Within PW91, a 2D form of ordered HfSTe0.25Se0.75 (remark: doubtful: it includes the strain energy of another functional's geometry) is found to have a mixing energy relative to isostructural HfSSe and HfSTe sheets of 0.429 meV atom⁻¹.